Simulation summary

A two-dimensional structure of HfSSe was studied in r²SCAN, where its ionization potential equals 6.16 eV.

Within PBE, a two-dimensional structure of germanium selenide (GeSe) is found to have an ionization potential of 4.53 eV.

A two-dimensional structure of molybdenum diselenide (MoSe2) was studied in MS2, where its ionization potential equals 5.47 eV.

Within PBEsol, a two-dimensional structure of PtSSe (under an in-plane biaxial strain of -3%) is found to have an ionization potential of 5.80 eV.